According to PBE+D3(BJ), a free-standing 2D crystal of Sb4S5Se (space group Cm) (1 ML) (remark: doubtful) has an ionization potential of 5.56 eV.

At the LDA level, the ScCdInO4 (11-20) surface (space group R3m) (film 5.1 angstroms in thickness) shows an ionization potential of 5.67 eV.

At the PBE+D3 level, the (010) surface of Be3ZnO4 (space group Amm2) (17.0 Å film) shows an ionization potential of 6.46 eV.

At the PBE+D3 level, a thin (001)-oriented layer of SiO2 (around 9 angstroms thick, outermost oxygen swapped out for tellurium) shows an ionization potential of 5.56 eV.